Simulation summary

## (03-1) Sc₉Ti₄N₁₄ surface [P-1]
r2SCAN results
surface energy: 1.29 J/m2

## (101) Ba₄GaAl₅WO₁₆ surface [I-4m2]
r2SCAN results
remark: may be polar
surface energy: 1.11 J/m2

## (311) Li₂PdAg surface [Fm-3m]
r2SCAN results
surface energy: 0.97 J/m2

## Cs2PbGe [I41/a], (112) surface
r2SCAN results
surface energy: 0.18 J/m2